Calculated properties

compound, symmetry, method, remark, ΔHf [eV atom⁻¹], measured
Hg₂SeTe, Pmmn, rSCAN, doubtful: it includes the strain energy of another functional's geometry, -0.07, -
Ta₆PdGa, Pm3̄, DFT (PBEsol), -, -0.13, -
LiCrS₂, P3̄m1, WC, not the ground state, -1.05, -
MgHg₂Zn₃Te₆, P3m1, HSE06 hybrid DFT, -, -0.55, -
ScSbLa2O6, R3, MACE-MPA-0 (machine-learned potential), -, -3.01, -
WMn₃Te₈, R3̄m, rev-vdW-DF2, -, -0.07, -
LiH₃NCl, P2₁, r²SCAN+D3(BJ), -, -0.99, LiH3NCl (phase not stated): formation enthalpy -121.1 kcal/mol (single crystal)
Mg3VIr4, R-3m, SevenNet-0 (machine-learned potential), -, -0.42, -
Pb₂FeBiO₆, Fm3̄m, r2SCAN meta-GGA, -, -1.19, -
Fe₂TeO₆, P4₂/mnm, r2SCAN meta-GGA, -, -1.44, -
Ir₄B, R3̄m, r2SCAN meta-GGA, -, 0.02, -
LiCu3ZrTe4, P-43m, r2SCAN meta-GGA, -, -0.59, -